Simulation summary

We ran optB88-vdW//rev-vdW-DF2 on O<sub>2</sub>_ads → 2 O_ads on Ru(0001) (preadsorbed Cp, 1.3 nm⁻²) (1.59 nm² cell) (remark: the same calculation in rev-vdW-DF2 missed its lab check on clean surfaces' barriers; any barrier to entering the layer is left out) and found that its apparent activation barrier, referenced to the gas-phase reactant is -2.42 eV.
When O<sub>2</sub> dissociation (O<sub>2</sub>* → 2 O*) on Ir(111) with 1.9 preadsorbed acac ligands per nm² (1.61 nm² cell, acac: acetylacetonate) is calculated with r2SCAN+rVV10//rev-vdW-DF2 (remark: the same calculation in rev-vdW-DF2 missed its lab check on clean surfaces' barriers; the barrier may be too high, as the path starts above the reactants' lowest state; any barrier to entering the layer is left out), the apparent activation barrier, referenced to the gas-phase reactant is -1.38 eV.
We ran rev-vdW-DF2 on the reaction N2H4* → NH2NH* + H* on Mo(110) precovered with 2.3 (Cp) per nm² (1.75 nm² cell) (remark: this method missed its lab check on clean surfaces' barriers; the barrier may be too high, as the path starts above the reactants' lowest state; any barrier to entering the layer is left out) and found that its apparent activation barrier, referenced to the gas-phase reactant is -0.70 eV.
When the reaction Rh(acac)(CO)2* → Rh(acac)(CO)* + CO* on Rh(111) precovered with 23.5 B per nm² (1.57 nm² cell, acac: acetylacetonate) is calculated with RPBE//rev-vdW-DF2 (remark: the layer has a lower arrangement that the search missed; the surface itself rearranges; the search may have missed a lower arrangement of the layer; only an estimate, as no saddle converged), the apparent activation barrier, referenced to the gas-phase reactant is -0.52 eV and the change in transition-state energy from the clean surface, with both energies relative to the gas is -0.08 eV.